| crystal | case | theory | remark | desorption energy of the etching product [eV] |
|---|---|---|---|---|
| α-AlF₃ (011̄2) surface with one additional AlF₃ unit on it | reaction Al(Me2amd)* + 2 F* → AlF2(Me2amd)(g) (Me2amd = N,N'-dimethylacetamidinate) at the added Al atom (originally bonded to 5 F), 1.92 nm² surface cell | r2SCAN+rVV10 | not checked against measurements; a state may be metastable | 3.08 |